initially clean NiAl(110) after adsorption of 1.1 N atoms per nm², 0.92 nm² cell / r2SCAN+rVV10 (remark: from a provisional projection) / mean N-Al ICOHP (added N bonded to 3 Al and 2 Ni) -4.65 eV / mean N-Al bond order ICOBI (added N bonded to 3 Al and 2 Ni) 0.56 / mean N-Ni ICOHP (added N bonded to 3 Al and 2 Ni) -2.50 eV / mean N-Ni bond order ICOBI (added N bonded to 3 Al and 2 Ni) 0.31